* Al<sub>2</sub>Cl<sub>5</sub>F [I4/mmm]: DFT-r2SCAN (remark: doubtful: the cell and its end members may not have kept one structure) energy relative to the composition-weighted average of AlF<sub>3</sub> and AlCl<sub>3</sub> in their Pm-3m forms 72.94 meV atom⁻¹